Q: What does r2SCAN meta-GGA give for Ru-substituting Co at the [001] symmetric tilt Σ5 (210) grain boundary in CsCl-type RuAl (substituting for Ru 2.8 Å from the boundary plane, one solute atom per 1.19 nm²) (remark: not checked against measurements)?
A: The energy of the segregated solute minus that of the solute on a substitutional site in bulk RuAl is -0.01 eV.